DFT results

formula & space group & system & functional & remark & result \\
\hline
LiLaSi & P4/nmm & - & optB86b-vdW & - & atomic volume 22.3 Å3/atom \\
TcBa4O6 & P4/mmm & - & r2SCAN & - & total magnetic moment per atom 0.00 μB per atom \\
Mo2MgO4 & Fd-3m & neutral Va_Mo, Mo-rich & r2SCAN+U & - & E_f 2.74 eV \\
Ru4SrCsAs4 & P4/mmm & - & r2SCAN & - & total magnetic moment per atom 0.00 μB per atom \\
V2Al6ScBe2RbO18 & R-3m & - & r2SCAN & - & shear modulus 42 GPa; elastic modulus (E) 104 GPa \\
Al2O3 & C2/c & - & PBEsol & - & total magnetic moment per atom 0.00 μB per atom \\
Zr3Mg2N5 & C2/m & (301)-oriented surface & r2SCAN & - & specific surface energy 1.34 J/m2 \\
NbO2 & P21/c & (011)-oriented surface & RPBE & - & RPBE molecular adsorption energy of N2 -0.23 eV \\
TaZr3C4 & Pm-3m & - & LDA & - & atomic volume 12.0 Å3/atom \\
CoLa2LiO6 & R-3 & - & r2SCAN+U & - & total magnetic moment per atom 0.00 μB per atom \\
AgSr4LiAs2Se2 & Pmmn & neutral Va_Se, Se-rich & HSE06 & - & E_f 4.81 eV \\
Ce2BaO4 & Pnma & - & r2SCAN & - & atomic volume 17.4 Å3/atom \\
cubic As4O6 & - & F_O & the study of a defect in HSE06 (with r2SCAN+rVV10's lattice and size correction) & - & HSE06 dopant donor ionization energy EC − ED 2.31 eV; defect acceptor ionization energy EA − EV calculated with HSE06 3.12 eV; HSE06 depth of the defect's deepest level from the nearer band edge 2.31 eV \\
Ac2La3BaSb2Te4 & P4/mmm & - & r2SCAN+rVV10 & - & D_calc 6.65 g/cm³; E_compound − E_competing phases 38 meV atom⁻¹; atomization energy per atom 4.94 eV/atom; D(EF) 0.42 per eV per atom \\
Mo6Mg3K2O16 & P-3m1 & - & r2SCAN & - & calculated E_gap 1.85 eV \\
InPtPdNa2 & Cc & - & RPBE & +0.61 eV on another face & O adsorption energy (RPBE) 0.88 eV \\
CaGe & Cmcm & - & r2SCAN & - & formation energy -0.76 eV/atom \\
Rb2ClF·2H2O & Pmm2 & - & r2SCAN & - & total magnetic moment per atom 0.00 μB per atom \\
Hf2Al2Sr3SiO12 & I41/acd & - & HSE06 & - & calculated E_gap 5.81 eV \\
ordered In0.75Ga0.25N & I-42m & - & r2SCAN & - & atomic volume 14.4 Å3/atom \\
Y2TeO6 & P42/mnm & - & HSE06 & - & calculated E_gap 4.70 eV \\
Os2TbP & P21/c & (110)-oriented surface & r2SCAN & - & specific surface energy 1.34 J/m2 \\
HgBaKSeSF & Pmmn & (001)-oriented surface & r2SCAN+rVV10 & - & specific surface energy 0.23 J/m2 \\
Ba3Ge2Si2Te & Cm & - & r2SCAN+rVV10 & - & total magnetic moment per atom 0.00 μB per atom \\
Ir2Cr3KS8 & C2/m & - & r2SCAN & - & D_calc 5.34 g/cm³; E_compound − E_competing phases 22 meV atom⁻¹; atomization energy per atom 4.43 eV/atom \\
Mo2GeC & P63/mmc & (20-23)-oriented surface & r2SCAN & - & specific surface energy 1.68 J/m2 \\
BaH2 & Fm-3m & - & QSGW & - & smallest direct gap from quasiparticle self-consistent GW 5.43 eV \\
Hf5Si3 & P63/mcm & (10-11)-oriented surface & r2SCAN & - & specific surface energy 2.20 J/m2 \\
CoFe2Si3 & Cmmm & H_i & r2SCAN & - & H–host binding energy for a single guest atom -1.57 eV; volume occupied by a single inserted H atom 4.5 Å³; change in the cell's net magnetic moment due to a single hydrogen interstitial 0.00 μ_B \\
Pt3Si & C2/m & - & r2SCAN & - & shear modulus 63 GPa; elastic modulus (E) 173 GPa \\
Pt2W2Ti2C3 & P-3m1 & (0001)-oriented surface & r2SCAN & - & specific surface energy 1.59 J/m2 \\
ZnCa15O16 & P42/nmc & - & r2SCAN0 & - & total magnetic moment per atom 0.00 μB per atom \\